DFT results

Ru2AuAl3 (space group P4/mmm), (110) surface, 6.5 Å film
functional: hybrid DFT (HSE06)
calculated E_g: 0.00 eV